{"compound": "ordered ZnS0.5Se0.5", "space_group": "P3m1, no. 156", "method": "HSE06+D3(BJ)", "computed lowest direct bandgap [eV]": 2.715}
{"compound": "LaLuAl2O6", "space_group": "P-3m1, no. 164", "system": "under an applied pressure of 5 GPa", "method": "HSE06@PBE", "computed lowest direct bandgap [eV]": 5.879}